First-principles data

Within r2SCAN+rVV10, C40H28CuN2O6 in P-1 is found to have a ΔHf of -0.1 eV atom⁻¹. CaY2Sn9 in P4/mmm, No. 123 was studied in r2SCAN, where its ΔHf equals -0.4 eV atom⁻¹. Within r2SCAN, Li2Nb4O11 in C2/c, No. 15 is found to have a ΔHf of -2.8 eV atom⁻¹. ScTiCu4Al2 in P4/mmm was studied in r2SCAN, where its ΔHf equals -0.4 eV atom⁻¹. KGdP2O7 in C2 was studied in r2SCAN, where its ΔHf equals -2.8 eV atom⁻¹. Y3HfGa12 in P4/mmm, No. 123 was studied in r2SCAN, where its ΔHf equals -0.5 eV atom⁻¹. Within r2SCAN, Rb2YGaSi4O12 in C2/c, No. 15 is found to have a ΔHf of -3.0 eV atom⁻¹. Within r2SCAN, BaAuAlGe2 in I4mm, No. 107 is found to have a ΔHf of -0.5 eV atom⁻¹.